Crystal	Space group	System	Method	Remark	Result
orthorhombic RuCoAl	Cmcm	-0.8% biaxial strain in the (001) plane	PET-OMat-S (machine-learned potential)	without LO-TO splitting	highest optical phonon frequency at Γ 395 cm⁻¹
tetragonal La2PdZnAs2O2	P-4m2	+2.4% biaxial strain in the (110) plane, other dimensions held	DFT-r2SCAN	without LO-TO splitting	highest optical phonon frequency at Γ 415 cm⁻¹
trigonal SnGe2STe2	P3m1	at 2 GPa	DFT-PBEsol	-	frequency of the lowest Γ-point optical mode (negative values denote imaginary frequencies) 67.43 cm⁻¹; direction-averaged lattice contribution to the thermal conductivity at 300 K 1.886 W m⁻¹ K⁻¹; lattice thermal conductivity κ_⊥ (normal to c) at 300 K 1.938 W m⁻¹ K⁻¹; κ_L along the c axis at 300 K 1.783 W m⁻¹ K⁻¹; lattice thermal conductivity (κ_xx + κ_yy + κ_zz)/3 at 300 K with one isotope per element 1.903 W m⁻¹ K⁻¹
RbCsTl2BrCl3	Pm	-	DFT-r2SCAN	-	ΔH_f -1.7 eV/atom